With PET-MAD-S 1.6 (machine-learned potential), we obtain for BeZn$_{4}$S$_{3}$Se$_{2}$ [I-4m2] a formation energy per atom of -1.0 eV per atom.
With r²SCAN, we obtain for intermetallic RhAuCu$_{4}$ [Pmmm] a formation energy per atom of 0.0 eV per atom.
With GGA-PBEsol, we obtain for intermetallic EuPt [P6$_{3}$/mmc] a formation energy per atom of -0.9 eV per atom.
With LAK, we obtain for Cs$_{2}$IrF$_{6}$ (cesium iridium fluoride) [Fm-3m] (remark: doubtful: it includes the strain energy of another functional's geometry) a formation energy per atom of -2.5 eV per atom.
Calculations on Gd$_{2}$Ni$_{8}$GaGe (gadolinium nickel gallium germanide) [Immm] with PET-OMat-S (machine-learned potential) yield a formation energy per atom of -0.5 eV per atom.
With PET-OMAD-S (machine-learned potential), we obtain for Hg$_{2}$GeSiAs$_{4}$ [P1] a formation energy per atom of 0.1 eV per atom.
With HSE, we obtain for K$_{2}$Au$_{2}$TiSe$_{4}$ (potassium gold titanium selenide) [C222] a formation energy per atom of -1.0 eV per atom.
Calculations on Pd$_{12}$AuGe$_{3}$ (palladium gold germanide) [P4/mmm] with r²SCAN yield a formation energy per atom of -0.3 eV per atom.
Calculations on intermetallic Ag$_{3}$Cu$_{5}$ [Cm] with r²SCAN yield a formation energy per atom of 0.1 eV per atom.
Calculations on Ag$_{2}$MnF$_{6}$ (silver manganese fluoride) [C2/m] with optB86b-vdW (remark: doubtful: it includes the strain energy of another functional's geometry) yield a formation energy per atom of -1.9 eV per atom.
Calculations on W2As2Se [R-3m] with r2SCAN+D3(BJ) yield a formation energy per atom of 0.3 eV per atom.
With SevenNet-0 (machine-learned potential), we obtain for In$_{2}$Ge$_{2}$O$_{7}$ [Fd-3m] a formation energy per atom of -1.6 eV per atom.